We ran TASK on r2SCAN+rVV10 geometries on a shorted capacitor of wurtzite AlN (0001) between Al(111) electrodes (6 cation planes thick, fcc Al strained to fit the film, abrupt single-domain model) (remark: the same calculation in r2SCAN+rVV10 missed its lab check; the film is so thin that its interfaces distort its middle; an electrode reconstructed; includes any change in the interface's bonding) and found that its switching-induced shift of the electron injection barrier (P away from minus toward the electrode) is -0.15 eV.

We ran RPBE on r2SCAN+rVV10 geometries on a short-circuited metal-insulator-metal stack (metal: Pt(111), insulator: wurtzite Al$_{0.67}$Sc$_{0.33}$N(0001)) (8 cation planes thick, ordered alloy with zigzag chains of the rarer cation, fcc Pt strained to fit the film, abrupt single-domain model, with 1/3 N added for each outermost cation at its top interface, at the bottom electrode) (remark: the same calculation in r2SCAN+rVV10 missed its lab check; includes any change in the interface's bonding) and found that its switching-induced shift of the electron injection barrier (P away from minus toward the electrode) is -0.29 eV.

When a shorted BaTiO$_3$ FeCAP (P4mm phase, (001) orientation) with RuO$_2$-terminated SrRuO$_3$(001) on both sides (film: 17 cation layers, termination: BaO, biaxial strain: -1%, electrodes: SrRuO$_3$ (cubic perovskite) strained to the film, model: abrupt single-domain) is calculated with TASK on r2SCAN+rVV10 geometries (remark: the same calculation in r2SCAN+rVV10 missed its lab check; sensitive to spin; a band edge is near the Fermi level in r2SCAN+rVV10, so carriers may spill into the film; includes any change in the interface's bonding), the switching-induced shift of the electron injection barrier (P away from minus toward the electrode) is 1.09 eV.

When a shorted capacitor of tetragonal (P4mm) PbTiO3 (001) between Ir-ended IrAl(001) electrodes (17 cation planes thick, ending in PbO, CsCl-type IrAl strained to fit the film, abrupt single-domain model) is calculated with PBEsol with a finer k-mesh on r2SCAN+rVV10 geometries (remark: the same calculation in r2SCAN+rVV10 missed its lab check; the electrode is strained by up to 8.3%; sensitive to the k-mesh; includes any change in the interface's bonding), the switching-induced shift of the electron injection barrier (P away from minus toward the electrode) is -0.04 eV.

When a shorted capacitor of wurtzite GaN (0001) between W-ended WN(0001) electrodes (8 cation planes thick, NiAs-type WN strained to fit the film, single domain) is calculated with PBEsol on r2SCAN+rVV10 geometries (remark: the same calculation in r2SCAN+rVV10 missed its lab check; an interface reacted; carriers spilled into the film in r2SCAN+rVV10, so barriers and fields reflect a pinned band edge, not the interface; includes any change in the interface's bonding), the switching-induced shift of the electron injection barrier (P away from minus toward the electrode) is -0.52 eV.

We ran r2SCAN+rVV10 on a short-circuited capacitor of tetragonal P4mm BaTiO$_3$(001) with O-terminated RuO$_2$(110) electrodes (11 cation planes thick, ending in BaO, rutile RuO2 strained to fit the film, single domain) (remark: this method missed its lab check; an interface reacted; sensitive to spin; includes any change in the interface's bonding) and found that its switching-induced shift of the electron injection barrier (P away from minus toward the electrode) is 0.04 eV, its n-type Schottky barrier shift for P away from the electrode relative to P toward it, rescaled to a thick ferroelectric layer is 0.06 eV and its effective screening length λ$_{eff}$ is 0.007 Å.

We ran PBEsol with a finer k-mesh on r2SCAN+rVV10 geometries on a shorted FeCAP made of (001)-oriented Pca21 Hf$_{0.5}$Zr$_{0.5}$O$_2$ and Rh(110) electrodes (single-domain ordered-alloy film of 8 cation layers, abrupt interfaces, fcc-Rh coherently strained to the film, cubic fluorite as the polarization reference) (remark: the same calculation in r2SCAN+rVV10 missed its lab check; includes any change in the interface's bonding) and found that its switching-induced shift of the electron injection barrier (P away from minus toward the electrode) is -0.11 eV.

When a shorted capacitor of polar (Pca21) Hf0.5Zr0.5O2 (001) between Mo(110) electrodes (8 cation planes thick, ordered alloy, bcc Mo strained to fit the film, abrupt single-domain model, polarization counted from cubic fluorite, with Ti in place of all the outermost cations at its top interface, at the top electrode) is calculated with PBEsol with a finer k-mesh on r2SCAN+rVV10 geometries (remark: the same calculation in r2SCAN+rVV10 missed its lab check; includes any change in the interface's bonding), the switching-induced shift of the electron injection barrier (P away from minus toward the electrode) is -0.63 eV.

We ran PBEsol on r2SCAN+rVV10 geometries on a shorted capacitor of polar (Pca21) Hf0.5Zr0.5O2 (111) between Ru(0001) electrodes (6 cation planes thick, ordered alloy, hcp Ru strained to fit the film, abrupt single-domain model, polarization counted from cubic fluorite, with Y in place of all the outermost cations and 1/2 O removed for each outermost cation at its top interface, at the bottom electrode) (remark: the same calculation in r2SCAN+rVV10 missed its lab check; includes any change in the interface's bonding) and found that its switching-induced shift of the electron injection barrier (P away from minus toward the electrode) is -0.20 eV.